Crystal, Space group, System, Functional, Remark, Result
Nb2LiNaSe4(10-10) slab, #164, d_slab = 12.1 Å, r²SCAN, -, mean distance to the nearest neighbour 2.632 Å; distance between the film's outermost nuclei 11.52 Å; shortest distance between two atoms 2.520 Å
NiRh3(100) slab, #139, d_slab = 7.4 Å, PBEsol, -, mean distance to the nearest neighbour 2.553 Å; distance between the film's outermost nuclei 5.494 Å; shortest distance between two atoms 2.530 Å
In5Ti4Sc(101) slab, #123, d_slab = 11.9 Å, r²SCAN, doubtful, mean distance to the nearest neighbour 2.887 Å; distance between the film's outermost nuclei 11.06 Å; shortest distance between two atoms 2.666 Å
Co5Pt6Cu, -, "(010) film, about 11 Å thick ({110} on the underlying tetragonal axes), with Fe for the outermost Co", PBEsol, -, mean distance to the nearest neighbour 2.580 Å; height between the outermost atoms 9.525 Å; distance from a replaced site to the nearest atom of the rest of the film 2.578 Å
Zn8PdCa3(100) slab, #12, d_slab = 8.7 Å, r²SCAN, -, mean distance to the nearest neighbour 2.704 Å; distance between the film's outermost nuclei 7.464 Å; shortest distance between two atoms 2.476 Å
Ni8Ru(101) slab, #139, d_slab = 12.7 Å, r²SCAN, -, mean distance to the nearest neighbour 2.429 Å; distance between the film's outermost nuclei 11.48 Å; shortest distance between two atoms 2.369 Å
VCo3Ni3, P63/m, "(10-10) surface, 11.4 Å film", r²SCAN, doubtful, mean distance to the nearest neighbour 2.447 Å; distance between the film's outermost nuclei 10.79 Å; shortest distance between two atoms 2.432 Å
GaInCa3(001) slab, #63, d_slab = 5.3 Å, r²SCAN, -, mean distance to the nearest neighbour 3.118 Å; distance between the film's outermost nuclei 2.875 Å; shortest distance between two atoms 3.040 Å
Cd4ZnS4Se, Imm2, "(010) surface, 4.1 Å film", HSE06, -, mean distance to the nearest neighbour 2.415 Å; distance between the film's outermost nuclei 3.073 Å; shortest distance between two atoms 2.257 Å
NiSiO3(001) slab, #15, d_slab = 9.7 Å, HSE06, -, mean distance to the nearest neighbour 1.677 Å; distance between the film's outermost nuclei 8.351 Å; shortest distance between two atoms 1.550 Å
AlPtRhMn(110) slab, #216, d_slab = 8.6 Å, PBEsol, -, mean distance to the nearest neighbour 2.560 Å; distance between the film's outermost nuclei 6.674 Å; shortest distance between two atoms 2.491 Å
Pb3S2I2, -, "(110)-oriented film, approximately 12 Å thick, indexed in the ordered unit cell, with Sr on the outermost Pb sites", PBEsol, -, mean distance to the nearest neighbour 2.873 Å; height between the outermost atoms 10.35 Å; distance from a replaced site to the nearest atom of the rest of the film 2.878 Å
Ir3Zn, I4/mmm, "(100) surface, 7.6 Å film", r²SCAN, -, mean distance to the nearest neighbour 2.627 Å; distance between the film's outermost nuclei 5.951 Å; shortest distance between two atoms 2.583 Å
TlK2Br3(010) slab, #71, d_slab = 9.8 Å, HSE06, -, mean distance to the nearest neighbour 3.294 Å; distance between the film's outermost nuclei 6.762 Å; shortest distance between two atoms 3.280 Å
CoTa4P(101) slab, #124, d_slab = 7.7 Å, r²SCAN, -, mean distance to the nearest neighbour 2.495 Å; distance between the film's outermost nuclei 6.273 Å; shortest distance between two atoms 2.344 Å
CrFeSb4, P2/m, "(110) surface, 11.1 Å film", r²SCAN, -, mean distance to the nearest neighbour 2.614 Å; distance between the film's outermost nuclei 10.04 Å; shortest distance between two atoms 2.549 Å
Zn3CdS4(010) slab, #8, d_slab = 3.9 Å, HSE06, -, mean distance to the nearest neighbour 2.285 Å; distance between the film's outermost nuclei 2.682 Å; shortest distance between two atoms 2.257 Å
Sn4PbSe5(100) slab, #12, d_slab = 18.3 Å, r²SCAN, "doubtful: the cells may differ in a second way, such as a distortion that only some of them made, so their differences needn't come from the stated change", mean distance to the nearest neighbour 2.853 Å; distance between the film's outermost nuclei 17.33 Å; shortest distance between two atoms 2.726 Å
Pt2V3Nb3(10-10) slab, #155, d_slab = 10.1 Å, r²SCAN, -, mean distance to the nearest neighbour 2.526 Å; distance between the film's outermost nuclei 8.847 Å; shortest distance between two atoms 2.408 Å
Ga3InCu(010) slab, #11, d_slab = 7.8 Å, r²SCAN, -, mean distance to the nearest neighbour 2.539 Å; distance between the film's outermost nuclei 6.354 Å; shortest distance between two atoms 2.426 Å
FeMn4Ti5(101) slab, #123, d_slab = 8.6 Å, r²SCAN, doubtful, mean distance to the nearest neighbour 2.535 Å; distance between the film's outermost nuclei 8.687 Å; shortest distance between two atoms 2.454 Å
GdBaO2(11-20) slab, #166, d_slab = 3.5 Å, PBEsol, -, mean distance to the nearest neighbour 2.226 Å; distance between the film's outermost nuclei 2.604 Å; shortest distance between two atoms 2.153 Å
Ti5VIr6, Immm, "(001) surface, 18.2 Å film", r²SCAN, -, mean distance to the nearest neighbour 2.600 Å; distance between the film's outermost nuclei 16.76 Å; shortest distance between two atoms 2.502 Å
Pb2SSe(100) slab, #31, d_slab = 4.3 Å, r²SCAN, -, mean distance to the nearest neighbour 2.775 Å; distance between the film's outermost nuclei 2.186 Å; shortest distance between two atoms 2.727 Å